Calculations on AgYTe2(001) covered by TaB(010) with r2SCAN+rVV10 with HSE06 band edges (remark: this method failed a lab check: a barrier's change between two metals on one substrate) yield a Φ_Bn of 0.291 eV and a Φ_Bp of 1.15 eV.
With r²SCAN, we obtain for TlLaF4 in P4/mmm an ε_misfit on Si(001) (best match with symmetry retained) of 6.0 %, an area of the smallest cell lattice-matched to silicon (001) to within 2% of 133 Å², an in-plane strain for the best simple symmetry-conserving match to the silicon (001) substrate of 6.0 % and an epitaxial strain on Si(001) (best simple match) of 6.0 %.
Calculations on Hf2Si(001)/MgAg(100) with r2SCAN+rVV10 yield a W_sep of 3.20 J/m², a shortest nearest-neighbour distance across the interface of 2.78 Å and a contact potential of 0.0857 eV.
In the lab, the interface of Ge with CdS shows a conduction band offset of 0 eV (in size, amorphous Ge on cleaved CdS, photoemission). Calculations on the junction between Ge and CdS on In0.1875Al0.1875Ga0.625As(110) with HSE06+SOC (remark: this method failed a lab check: barrier for electrons) yield a conduction band offset E_c(CdS) − E_c(Ge) of -0.247 eV.
Calculations on RuAl(100)/NaLuS2(0001), lattice match 4 with r2SCAN+rVV10 (remark: this method failed a lab check: work of separation) yield a W_sep of 0.899 J/m².
Calculations on BaSe(100) grown on Rb2TeCl6(100) with r2SCAN+rVV10 with HSE06 band edges yield a valence band offset E_v(BaSe) − E_v(Rb2TeCl6) of 1.50 eV and a conduction band offset E_c(BaSe) − E_c(Rb2TeCl6) of 1.10 eV.
With r2SCAN+rVV10, we obtain for the interface between Au(001) and KTaO3(110) an equilibrium interface separation d_eq of 2.08 Å.
Calculations on Ag(111)/Bi2Ru2O7(111) with r2SCAN+rVV10 yield a W_sep of 1.29 J/m² and a shortest nearest-neighbour distance across the interface of 2.27 Å.
Calculations on monolayer HfSe2 stacked on monolayer PtTeSe with r2SCAN+rVV10 with HSE06 band edges yield a conduction band offset E_c(HfSe2) − E_c(PtTeSe) of -0.222 eV.
With r2SCAN+rVV10, we obtain for Pm-3m TiRu(110) on R-3m RbDyO2(10-14) (remark: this method failed a lab check: work of separation) a W_sep of 1.30 J/m².
With r2SCAN+rVV10, we obtain for Pd16S7(110)/ThSe2(100) (remark: this method failed a lab check: work of separation) a W_sep of 1.40 J/m².
With r2SCAN+rVV10 with HSE06 band edges, we obtain for RbNdO2(0001) covered by TiSe2(0001) (remark: this method failed a lab check: a barrier's change between two metals on one substrate; 4f levels left out) a Φ_Bn of 4.07 eV and a Φ_Bp of 0.717 eV.